DFT (PBE) run on InGaAlN3 [Cm], uniaxially strained by -1.2% along [100] finished: theoretical bandgap energy = 1.3 eV